Computed values

| Formula | Space group | System | Functional | Remark | top zone-centre optical mode [1/cm] |
|---|---|---|---|---|---|
| tetragonal Ga2 N1 Y4 | I4/mmm, no. 139 | - | HSE06 | without LO-TO splitting | 440 |
| trigonal Ga2 O6 Sn1 Zn1 | P-3m1, no. 164 | - | r2SCAN+D3(BJ) | without LO-TO splitting | 814 |
| tetragonal F4 Ge1 In2 | I4/mmm, no. 139 | - | r2SCAN+rVV10 | without LO-TO splitting | 360 |
| monoclinic Au3 Bi1 Sb2 Sn6 | C2/m, no. 12 | [001] axis strained uniaxially by +0.75% | PET-OMat-S (machine-learned potential) | without LO-TO splitting | 119 |
| VCr2Rh9 | P-3m1 | - | PBEsol | without LO-TO splitting | 278 |
| tetragonal Ge1 O8 Zr3 | I-42m, no. 121 | +2% biaxial strain parallel to (110), zero out-of-plane strain | r2SCAN | without LO-TO splitting | 739 |
| In4N3As | P3m1 | - | PBEsol | without LO-TO splitting | 530 |
| rhombohedral Br6 Lu1 Rb3 | R-3, no. 148 | - | r2SCAN | without LO-TO splitting | 168 |
| monoclinic Cd3 Pb1 S1 Se2 Te1 | Cm, no. 8 | - | MACE-MPA-0 (machine-learned potential) | without LO-TO splitting | 222 |
| rhombohedral Ca1 Cu2 Ni1 | R3m, no. 160 | - | PET-OMat-S (machine-learned potential) | without LO-TO splitting | 257 |
| InAu2Al | P4/mmm | - | PET-OMat-S (machine-learned potential) | without LO-TO splitting | 215 |
| rhombohedral Ba1 I6 K2 Sn1 | R3, no. 146 | [11-20] axis strained uniaxially by +1.6% | PBEsol | without LO-TO splitting | 108 |
| RbAu3Si | R3m | +0.5% biaxial strain in the (11-20) plane | PBEsol | without LO-TO splitting | 310 |
| NbMoSSe3 | P3m1 | - | r2SCAN+D3(BJ) | without LO-TO splitting | 421 |
| tetragonal Pt1 Ta1 | P4/mmm, no. 123 | - | LDA | without LO-TO splitting | 167 |
| LaYRu2Co2B4 | C222 | +1.5% uniaxial strain along [100], other dimensions held | CHGNet 0.3.0 (machine-learned potential) | without LO-TO splitting | 519 |